Simulation summary

r2SCAN meta-GGA run on Cu₄MnMg (F4̄3m, no. 216) finished: mean Bader basin volume (Mg) = 5.8 Å³, mean Bader basin volume (Mn) = 14.9 Å³, mean Bader basin volume (Cu) = 15.1 Å³